{"compound": "KNbO3/La0.5Y0.5ScO3 heterojunction on a (001) KNbO3 substrate", "method": "a dielectric-dependent hybrid + spin-orbit coupling", "valence band step from La0.5Y0.5ScO3 to KNbO3 [eV]": 0.190, "theoretical energy gap of KNbO3 [eV]": 2.89, "theoretical energy gap of La0.5Y0.5ScO3 [eV]": 6.31}